Task: estimate the HSE06 on r2SCAN geometries result for a Ga atom (bonded to 4 O; 3.42 Å from the defect) at an O vacancy holding two H (charge +2; as one H on metal and a hydroxyl; the missing O was bonded to 2 Ga and 2 Zn; nearest metals Ga at 1.8 Å, Ga at 1.9 Å, Zn at 2.6 Å, Zn at 3.4 Å and Zn at 3.6 Å) in InGaZnO₄ (amorphous, low density, 5.24 g/cm³) (remark: such values missed their lab check; a learned potential made the glass; includes a lasting rearrangement of the glass).
Answer: quadrupole coupling C_Q of ⁷¹Ga -11.8 MHz